Computed values

r²SCAN run on Bi2Rh2O7 (Fd-3m, #227) finished: magnetisation = 0.031 T, spin polarisation at Fermi level = -9 %
r²SCAN run on Al2SnO5 (Cmcm) finished: electrons per atom (filled shells, Al 3p) = 0.7, band centre from the valence band top (filled shells, Al 3p) = -3.26 eV, electrons per atom (filled shells, Sn 5s) = 0.6, band centre from the valence band top (filled shells, Sn 5s) = -6.36 eV, electrons per atom (filled shells, Sn 5p) = 0.9, band centre from the valence band top (filled shells, Sn 5p) = -3.73 eV
r²SCAN+rVV10 run on Cs2AcBiS4 (P2/m) finished: electron density of states mass = 0.62 m_e, effective density of conduction states at 300 K = 1.2e+19 per cm³, distance to the next conduction band = 0.89 eV, hole mass = 0.89 m_e, hole density of states mass = 1.1 m_e, effective density of valence states at 300 K = 3e+19 per cm³
r²SCAN run on ZrRh5As (P4/mmm, #123) finished: interband ε2 (3 eV) = 18, interband ε2 (5 eV) = 12
r²SCAN run on La6IrPd5 (Immm, #71) finished: electrons per atom (filled shells, Pd 4d) = 9.2, band centre from the Fermi level (filled shells, Pd 4d) = -3.26 eV
r²SCAN run on Ba2Ru2Ge2N (C2/m) finished: interband ε2 (0.5 eV) = 26, interband ε2 (0.75 eV) = 21, interband ε2 (1 eV) = 20, interband ε2 (1.25 eV) = 18, interband ε2 (1.5 eV) = 16, interband ε2 (2 eV) = 11
r²SCAN+U shifted to the HSE06 gap run on SrMo3(BO3)4 (P1, #1) finished: refractive index at 589 nm (at 46° from c) = 1.87, refractive index at 589 nm (at 43° from a) = 2.00, refractive index at 589 nm (at 30° from b) = 2.04
r²SCAN run on ScAgZn (P63/mmc, #194) finished: field gradient Vzz (Sc) = -0.82 ×10²¹ V/m², field gradient's asymmetry (Sc) = 0.00, quadrupole coupling size (Sc) = 4.38 MHz, highest NQR line (Sc) = 0.938 MHz, field gradient Vzz (Ag) = 14.5 ×10²¹ V/m², field gradient's asymmetry (Ag) = 0.00
r²SCAN+rVV10 run on KNaPaTe3 (P21/m, #11) finished: quadrupole coupling size (Na) = 0.215 MHz, highest NQR line (Na) = 0.117 MHz
r²SCAN run on Sc3Rh2Au (P4/mmm) finished: states at Fermi level with spin-orbit coupling = 0.41 per eV per atom
r²SCAN run on V3AuN (Cmmm) finished: formation energy = -0.7 eV per atom
r²SCAN+U run on Co2InSnO6 (R3, #146) finished: elastic constant (C11) = 322 GPa, elastic constant (C12) = 150 GPa, elastic constant (C13) = 116 GPa, elastic constant (C33) = 240 GPa, elastic constant (C44) = 71.9 GPa, elastic constant (C14) = 6.4 GPa